Crystal  System  Theory  Remark  Estimated outward translational kinetic energy of emitted GeH far from the surface, given a recoil of 8.223 eV [eV]
Ge(100)-(2×1), with one OH and one H on each dimer, and every OH on the same side of the row  recoil ejection of GeH from the surface, kick along the outward normal to the group GeH as a whole, which has 3 Ge-Ge bonds to the surface and whose Ge lies 2.12 Å below the highest atom, 1.28 nm² cell at 0 K  r2SCAN molecular dynamics  not checked against measurements  0.65